At the PET-OMat-S (machine-learned potential) level, MoGe2C3 [P3m1] shows a shear modulus (Hill average) of 91.83 GPa, a Young's modulus (Hill average) of 234.7 GPa, an elastic constant C11 of 313.7 GPa, an elastic constant C12 of 100.3 GPa, an elastic constant C13 of 95.31 GPa and an elastic constant C33 of 378.3 GPa.

According to PBEsol, BaSrLaRuO6 [R3] (remark: not the ground state) has a shear modulus (Hill average) of 41.69 GPa, a Young's modulus (Hill average) of 112.8 GPa, a highest zone-centre vibration of the computed cell of 718.3 cm⁻¹, an energy of mixing from Ba2LaRuO6 and Sr2LaRuO6 in the R-3 structure of 6.623 meV/atom, a Poisson's ratio (Hill average) of 0.353 and a longitudinal speed of sound in a polycrystal of 5.420 km/s.

At the PET-OMAD-S (machine-learned potential) level, Ba2AuO2F [R-3m] shows a shear modulus (Hill average) of 9.55 GPa, a Young's modulus (Hill average) of 26.78 GPa, an elastic constant C11 of 75.41 GPa, an elastic constant C12 of 54.21 GPa, an elastic constant C13 of 38.59 GPa and an elastic constant C33 of 40.71 GPa.

According to SevenNet-l3i5 (machine-learned potential), TiSiO4 [I-4] has a shear modulus (Hill average) of 24.25 GPa, a Young's modulus (Hill average) of 67.49 GPa, an elastic constant C11 of 141.3 GPa, an elastic constant C12 of 76.73 GPa, an elastic constant C13 of 93.31 GPa and an elastic constant C33 of 125.0 GPa.